[HSE] cation-deficient wurtzite AlN with 6.25% of cation sites vacant to compensate Si on 18.8% of cation sites, zero external stress, random alloy modelled by one Al36Si9N48 SQS: stiffened longitudinal acoustic velocity along c = 10.76 km s⁻¹
[HSE] Sc-doped wurtzite GaN with Sc on 41.7% of cation sites, filling adjacent (0001) planes one after another, Ga28Sc20N48 supercell, cell shape and volume relaxed to zero stress (remark: not checked against measurements): stiffened longitudinal acoustic velocity along c = 7.58 km s⁻¹
[DFT-LDA] wurtzite ZnO doped with 66.7% Mg on the cation sites, (0001) film, εxx = εyy = 0%, single SQS cell (Mg32Zn16O48) (remark: not checked against measurements): stiffened longitudinal acoustic velocity along c = 7.30 km s⁻¹
[GGA-PBEsol] wurtzite GaN with Zn on 16.7% of the cation sites and Sn on 16.7% of the cation sites, stress-free, one quasi-random Ga32Zn8Sn8N48 cell (remark: not checked against measurements; the gap is narrow, which makes responses unsure): stiffened longitudinal acoustic velocity along c = 7.27 km s⁻¹